{"compound": "ScTi gate on Al₂O₃", "method": "r2SCAN", "remark": "a learned potential made the glass", "work function of the parted electrode [eV]": 3.127, "unrelaxed work of separation [J/m²]": 4.586}
{"compound": "crystalline Ta3Ni on amorphous ZrO2 with 4.5 O/nm² between them", "method": "r2SCAN", "remark": "a learned potential made the glass", "work function of the parted electrode [eV]": 4.857, "unrelaxed work of separation [J/m²]": 3.661}
{"compound": "MoOs gate on HfO₂", "method": "r2SCAN", "remark": "a learned potential made the glass", "work function of the parted electrode [eV]": 4.126, "unrelaxed work of separation [J/m²]": 2.697}
{"compound": "Nb₃Ta gate on ZrO₂", "method": "r2SCAN", "remark": "a learned potential made the glass", "work function of the parted electrode [eV]": 3.914, "unrelaxed work of separation [J/m²]": 3.391}